DFT results

1. hexagonal Ti3Si (P63/mmc, #194), dilute W dopant: DFT-r2SCAN heat of solution of W 0.65 eV, heat of solution of W at saturation 0.76 eV, change of volume by one atom of W -0.7 Å³